Computed values

| Crystal | Symmetry | System | Method | Result |
|---|---|---|---|---|
| Al5InN6 | P3m1 | -0.8% biaxial strain parallel to (0001) | PET-OMAD-S (machine-learned potential) | volume 11.1 Å³ per atom |
| SrIn2SbP | P63mc | - | GGA-PBE | lowest optical phonon at the zone centre (negative if imaginary) 27.51 cm⁻¹ |